compound; space group; system; functional; calculated band gap [eV]
TaInS2; P-6m2; -; r²SCAN; 0.00
tetragonal Y2Sc2CAs2; I4/mmm; on the lattice of Y2Sc2CSb2; OFR2; 0.00
hexagonal niobium monosulfide; P-6m2; +2% biaxial strain in the (10-10) plane, other dimensions held; HSE06; 0.00
tetragonal InZn; I41/amd; -; r²SCAN; 0.00